crystal & symmetry & case & functional & result \\
\hline
Si3C & Pmn21 & (100) surface, 5.0 Å film & GGA-PBEsol & density of electronic states g(E) within roughly 0.2 eV on either side of the Fermi level 0.183 states/eV per atom \\
ordered BiSbSe$_{0.5}$Te$_{2.5}$ & C2/m & 2D sheet, 2L & HSE06@PBE & VBM depth below vacuum 5.13 eV \\